DFT results

the tin tantalum niobium sulfide SnTaNbS6 in Cm was studied in DFT-LDA (remark: doubtful: it includes the strain energy of another functional's geometry), where its formation enthalpy equals -0.76 eV/atom.
MgCdHg3S5 in R3m was studied in DFT (PBEsol), where its formation enthalpy equals -0.53 eV/atom.
the Al-Zr-Sn compound Al6ZrSn in Amm2 was studied in DFT (PBEsol), where its lowest Γ-point phonon frequency excluding acoustic modes (imaginary reported as negative) equals 43.33 cm-1.
Y3Ir2CuAl3 in P-62m (on the lattice of Y3Ni2CuAl3) was studied in HSE06 hybrid DFT, where its calculated electronic band gap equals 0.00 eV.